DFT results

Formula	Symmetry	Case	lab value	Functional	Result
chalcopyrite CuAlS<sub>2</sub>	-	under uniaxial strain of -1% in the [100] direction	unstrained CuAlS2 (I-42d): electron mass 0.12 m_e (single crystal, exciton reflectivity analysis)	revPBE+D3(BJ)	electron effective mass 0.21 electron masses
C1 Ge1 Si2	R3m	-	-	PET-OMat-S (machine-learned potential)	formation energy 0.34 eV per atom
A15 V3Si	Pm-3n	-3% biaxial strain in the (111) plane, other dimensions held	-	GGA-PBE	density of states within about 0.2 eV of the Fermi level 1.405 states/eV per atom; energy relative to the unstrained cell 33.72 meV/atom; mean in-plane stress, positive in tension -14.95 GPa
Al1 Ga1 In2 O6	R3	-	-	HSE06@PBE	computed band gap 3.53 eV
Sc2Se3	Pnma	+2% biaxial strain in the (100) plane	-	GGA-PBE	hole mass (harmonic mean over directions) 0.499 m_e; energy relative to the unstrained cell 6.065 meV/atom; mean in-plane stress, positive in tension 2.261 GPa
Ga2 La1	P6/mmm	keeping the YGa<sub>2</sub> lattice	-	revTPSS	density of states within about 0.2 eV of the Fermi level 0.626 states/eV per atom; mean Fermi velocity 4.301 10⁵ m/s
Ge4 Nb1 Ti1	F222	under 10 GPa	-	r²SCAN	lattice constant a 4.903 Å; lattice constant b 8.443 Å; lattice constant c 8.694 Å; density 7.960 g/cm³; mean distance to the nearest neighbour 2.583 Å; shortest distance from Ti to its first shell of neighbours 2.598 Å
B2 MnZn	Pm-3m	-3.6% equibiaxial strain in (001)	-	PET-OMat-S (machine-learned potential)	energy relative to the unstrained cell -4.582 meV/atom; mean in-plane stress, positive in tension 2.121 GPa
GeSSe	-	sheet, on the lattice of SnSSe	-	GGA-PBEsol	hole mass (harmonic mean over directions) 0.416 m_e
C3 N1 Ta4	Pm-3m	-	-	r²SCAN	computed band gap 0.00 eV
Li2FeSi2O6	C2/c	-	-	r²SCAN	magnetic moment 0.36 μB per atom
cubic BaTiO<sub>3</sub>	-	-	band gap 3.41 eV (thermal gap from high-temperature equilibrium conductivity (above 600 C), conductivity minimum vs PO2)	HSE	computed band gap 2.99 eV
Bi1 O6 Sn2 Ta1	R-3	-	-	vdW-DF-cx	volume 14.6 Å³ per atom
Bi4PO4Cl	C2/m	-	-	GGA-PBE	volume 19.5 Å³ per atom
Co4 Cu1 Ru1	C2/m	under uniaxial strain of -2.4% in the [100] direction	-	MACE-MPA-0 (machine-learned potential)	volume 11.6 Å³ per atom
WMoN2	Cc	-	-	TPSS	density of states within about 0.4 eV of the Fermi level 0.347 states/eV per atom